{"formula": "MnTcCl6", "sg": "R-3", "xc": "r2SCAN+U", "net magnetic moment μ [μB/atom]": 0.25}
{"formula": "Ra2NiTeO6", "sg": "Fm-3m", "xc": "r²SCAN", "volume [Å³ per atom]": 14.0}
{"formula": "CsRaBiThO6", "sg": "F-43m", "xc": "r²SCAN", "net magnetic moment μ [μB/atom]": 0.00}
{"formula": "LiCaFeF6", "sg": "P-31c", "xc": "r2SCAN+U", "remark": "the magnetic order is undecided", "largest local moment [μ_B]": 4.10, "magnetisation μ0M [T]": 0.00, "energy advantage of parallel spin alignment over the best alternative arrangement [meV per magnetic atom]": 0.0}
{"formula": "AgBr2", "sg": "C2/m", "xc": "HSEsol", "computed direct gap Eg^dir [eV]": 2.11, "crystallographic density Dx [g/cm³]": 5.51, "energy relative to the most stable decomposition products [meV per atom]": 10}
{"formula": "CsMgH3", "sg": "Pm-3m", "xc": "HSE", "computed VBM–CBM gap [eV]": 2.84}
{"formula": "CaCo4P3", "sg": "P4/mmm", "xc": "r²SCAN", "G-modulus [GPa]": 70.4, "E [GPa]": 169}
{"formula": "LuMg2TaN4", "sg": "P4_122", "xc": "r²SCAN", "enthalpy of formation [eV atom⁻¹]": -1.48}
{"formula": "Ba2AuN", "sg": "P6_3/mmc", "xc": "r2SCAN+rVV10", "B0 [GPa]": 43}
{"formula": "K3Au2O4", "sg": "Cmcm", "xc": "r²SCAN", "volume [Å³ per atom]": 19.0}
{"formula": "niobium dioxide fluoride", "sg": "P3_121", "xc": "r²SCAN", "optical dielectric constant calculated with r2SCAN": 4.17}
{"formula": "Ca3SiH2", "sg": "Cmcm", "xc": "HSE", "computed VBM–CBM gap [eV]": 0.80}